DFT results

Crystal & Method & r_max(C–O), adsorbate-internal bonds [Å] & Intramolecular Mo–N bond length of the adsorbed species [Å] & Intramolecular N–O bond length of the adsorbed species [Å] \\
\hline
MoCp(CO)2(NO) adsorbed on Mo(321) & rev-vdW-DF2 & 1.41 & 2.06 & 1.49 \\